Calculated properties

isolated neutral Sc–Se diatomic system, lowest potential curve found, separated-atom asymptote set to zero
functional: scalar-relativistic LDA
remark: not checked against measurements
pair interaction energy at an interatomic distance of 0.25 Å: 7760.4 eV
pair interaction energy at an interatomic distance of 0.3 Å: 5047.1 eV
pair interaction energy at an interatomic distance of 0.35 Å: 3477.6 eV
pair interaction energy at an interatomic distance of 0.4 Å: 2486.1 eV
pair interaction energy at an interatomic distance of 0.45 Å: 1749.3 eV
pair interaction energy at an interatomic distance of 0.5 Å: 1252.5 eV

isolated neutral Co–Ta diatomic system, lowest potential curve found, separated-atom asymptote set to zero
functional: scalar-relativistic PBE0
remark: not checked against measurements; lacks spin-orbit coupling, which matters here
pair interaction energy at an interatomic distance of 1.6 Å: 2.118 eV
pair interaction energy at an interatomic distance of 1.8 Å: -0.691 eV
pair interaction energy at an interatomic distance of 2 Å: -1.575 eV

isolated neutral O–Fe diatomic system, lowest potential curve found, separated-atom asymptote set to zero
functional: scalar-relativistic LDA
remark: not checked against measurements
pair interaction energy at an interatomic distance of 0.9 Å: 31.32 eV
pair interaction energy at an interatomic distance of 1 Å: 15.24 eV
pair interaction energy at an interatomic distance of 1.1 Å: 5.521 eV
pair interaction energy at an interatomic distance of 1.2 Å: -0.148 eV
pair interaction energy at an interatomic distance of 1.3 Å: -3.833 eV
pair interaction energy at an interatomic distance of 1.4 Å: -5.764 eV

isolated neutral Mg–Xe diatomic system, lowest potential curve found, separated-atom asymptote set to zero
functional: scalar-relativistic PBE0
remark: not checked against measurements
pair interaction energy at an interatomic distance of 0.2 Å: 11278.1 eV
pair interaction energy at an interatomic distance of 0.25 Å: 6962.9 eV
pair interaction energy at an interatomic distance of 0.3 Å: 4640.8 eV
pair interaction energy at an interatomic distance of 0.35 Å: 3228.8 eV
pair interaction energy at an interatomic distance of 0.4 Å: 2285.1 eV
pair interaction energy at an interatomic distance of 0.45 Å: 1656.7 eV

isolated neutral He–Li diatomic system, lowest potential curve found, separated-atom asymptote set to zero
functional: scalar-relativistic CCSD(T)
remark: not checked against measurements
pair interaction energy at an interatomic distance of 0.25 Å: 137.8 eV
pair interaction energy at an interatomic distance of 0.3 Å: 102.2 eV
pair interaction energy at an interatomic distance of 0.35 Å: 77.94 eV
pair interaction energy at an interatomic distance of 0.4 Å: 60.39 eV
pair interaction energy at an interatomic distance of 0.45 Å: 47.13 eV
pair interaction energy at an interatomic distance of 0.5 Å: 36.90 eV

isolated neutral C–Cu diatomic system, lowest potential curve found, separated-atom asymptote set to zero
functional: scalar-relativistic r2SCAN
remark: not checked against measurements
pair interaction energy at an interatomic distance of 0.4 Å: 703.0 eV
pair interaction energy at an interatomic distance of 0.45 Å: 507.3 eV
pair interaction energy at an interatomic distance of 0.5 Å: 362.2 eV
pair interaction energy at an interatomic distance of 0.6 Å: 187.0 eV
pair interaction energy at an interatomic distance of 0.7 Å: 101.3 eV
pair interaction energy at an interatomic distance of 0.8 Å: 57.49 eV

isolated neutral Hf–Pt diatomic system, lowest potential curve found, separated-atom asymptote set to zero
functional: scalar-relativistic Hartree-Fock
remark: not checked against measurements; lacks spin-orbit coupling, which matters here
pair interaction energy at an interatomic distance of 1.1 Å: 173.4 eV
pair interaction energy at an interatomic distance of 1.2 Å: 106.8 eV
pair interaction energy at an interatomic distance of 1.3 Å: 66.00 eV
pair interaction energy at an interatomic distance of 1.4 Å: 40.61 eV
pair interaction energy at an interatomic distance of 1.5 Å: 24.78 eV
pair interaction energy at an interatomic distance of 1.6 Å: 14.69 eV

isolated neutral Rb–Ag diatomic system, lowest potential curve found, separated-atom asymptote set to zero
functional: scalar-relativistic PBE0
remark: not checked against measurements
pair interaction energy at an interatomic distance of 0.3 Å: 10399.9 eV
pair interaction energy at an interatomic distance of 0.35 Å: 7062.2 eV
pair interaction energy at an interatomic distance of 0.4 Å: 5011.7 eV
pair interaction energy at an interatomic distance of 0.45 Å: 3524.8 eV
pair interaction energy at an interatomic distance of 0.5 Å: 2542.0 eV
pair interaction energy at an interatomic distance of 0.6 Å: 1436.3 eV

isolated neutral C–Lu diatomic system, lowest potential curve found, separated-atom asymptote set to zero
functional: scalar-relativistic MP2
remark: not checked against measurements; less sure, as one determinant describes the pair poorly
pair interaction energy at an interatomic distance of 1.3 Å: 6.056 eV

isolated neutral Rb–Sn diatomic system, lowest potential curve found, separated-atom asymptote set to zero
functional: scalar-relativistic MP2
remark: not checked against measurements
pair interaction energy at an interatomic distance of 1.5 Å: 35.04 eV
pair interaction energy at an interatomic distance of 1.6 Å: 24.69 eV
pair interaction energy at an interatomic distance of 1.8 Å: 12.41 eV
pair interaction energy at an interatomic distance of 2 Å: 6.315 eV
pair interaction energy at an interatomic distance of 2.2 Å: 3.196 eV
pair interaction energy at an interatomic distance of 2.4 Å: 1.172 eV

an isolated pair of neutral Kr and Mo atoms, lowest electronic state found, relative to the separate atoms
functional: scalar-relativistic r2SCAN
remark: not checked against measurements
pair interaction energy at an interatomic distance of 3.5 Å: 0.010 eV

isolated neutral Ca–Fe diatomic system, lowest potential curve found, separated-atom asymptote set to zero
functional: scalar-relativistic Hartree-Fock
remark: not checked against measurements
pair interaction energy at an interatomic distance of 0.2 Å: 9813.9 eV
pair interaction energy at an interatomic distance of 0.25 Å: 6104.5 eV
pair interaction energy at an interatomic distance of 0.3 Å: 3936.9 eV
pair interaction energy at an interatomic distance of 0.35 Å: 2634.2 eV
pair interaction energy at an interatomic distance of 0.4 Å: 1837.3 eV
pair interaction energy at an interatomic distance of 0.45 Å: 1333.5 eV